Computed values

Task: estimate the DFT (r2SCAN) result for Ca2Ni3Ga2 in #12.
Answer: volume-normalized absorption cross section of a small nanosphere in water (400–700 nm) 23 μm²/μm³ and volume-normalized absorption cross section of a small nanosphere in water (700–1350 nm) 6.1 μm²/μm³